Simulation summary

At the DFT (PBE) level, CoRh (R-3m, #166) shows a DOS near EF (about ±0.2 eV) of 1.495 states/eV per atom, a mean Fermi velocity ⟨vF⟩ of 3.478 10⁵ m/s, a spin polarization around the Fermi energy of -30.73 %, a maximum spin magnetic moment on a single atom of 1.868 Bohr magnetons and a ΔE (vs. P-6m2 phase) of 28.59 meV atom⁻¹.

According to LDA (VWN), AuScGe (P63mc, #186) has a calculated band gap Eg of 0.00 eV.